As2LiPdRb (Cmcm, #63) was studied in r²SCAN, where its heat of formation equals -0.58 eV per atom.

Within HSE06, orthorhombic Ba$_{4}$CdZnAs$_{4}$ (I222) is found to have a computed direct gap E$_{g}$^dir of 1.33 eV.

orthorhombic NbPdPt (Imm2) was studied in PBEsol, quasi-harmonic to first order, where its mean linear thermal expansivity at 300 K calculated with the PBEsol functional equals 8.3 ×10⁻⁶ K⁻¹, its PBEsol mean coefficient of linear thermal expansion (CLTE) between 300 and 1000 K equals 8.7 ×10⁻⁶ K⁻¹, its mode-averaged Grüneisen parameter at 300 K calculated with the PBEsol functional equals 2.30 and its thermal pressure coefficient αK_T at 300 K (PBEsol) equals 6.01 MPa/K.

Within r²SCAN, tetragonal Rb$_{2}$OsRe$_{2}$O$_{12}$ (I4$_{1}$/a) is found to have a V/N of 19.8 A^3/atom.

Within r2SCAN+rVV10, monoclinic SbF$_{3}$ (P2$_{1}$/m) is found to have a heat of formation of -2.50 eV per atom. When SbF3 (Ama2) is measured, the formation enthalpy is -210.6 kcal/mol.

Within r²SCAN, CaB2H6 (R-3) is found to have a V/N of 8.2 A^3/atom.

tetragonal IrPtBe$_{3}$ (I4mm) was studied in r2SCAN+rVV10, where its magnetic moment equals 0.00 μ_B/atom.

Within HSE06, NaSbO2 (P21) is found to have a computed band gap E$_{g}$ of 3.16 eV.

Within r2SCAN+U, Ti4O7 (C2/m) is found to have a magnetic moment of 0.00 μ_B/atom.

Within r2SCAN, for the best-conducting or the mean polarisation, LiCaCd (Pnma) (remark: above a zero of ε1 at 3.64 eV that is too damped to count) is found to have an energy of the first plasmon for the polarisation of highest conductivity or averaged over polarisations of 8.57 eV.

hexagonal Hf$_{6}$RuSb$_{2}$ (P$\bar{6}$2m) was studied in r²SCAN, where its ω$_{ln}$ equals 9.4 meV, its clean-limit London penetration depth (r2SCAN) equals 80 nm, its r2SCAN superconducting coherence length in the clean limit equals 96 nm, its superconducting gap variation over the Fermi surface (r2SCAN) equals 44 % and its electron–phonon coupling constant times mean square phonon energy in r2SCAN equals 106 meV².

Within r²SCAN, tetragonal Cd$_{3}$Se (P4/mmm) is found to have a V/N of 25.1 A^3/atom.

Within HSE06, tetragonal NaYCu$_{2}$O$_{4}$ (P4/mmm) is found to have a computed band gap E$_{g}$ of 2.47 eV.

Within r2SCAN+rVV10, trigonal SrPb$_{2}$As$_{2}$ (P$\bar{3}$m1) is found to have a heat of formation of -0.67 eV per atom.

Within r2SCAN+rVV10, monoclinic AgNbBr$_{3}$Cl$_{3}$ (C2) is found to have a V/N of 28.6 A^3/atom.

Within HSE06+D3, orthorhombic ScHTeS (Cmc2$_{1}$) is found to have a computed direct gap E$_{g}$^dir of 1.48 eV, a volumetric mass density of 3.63 g/cm³ and a formation energy ΔE$_{cp}$ relative to the most competing phases of 171 meV per atom.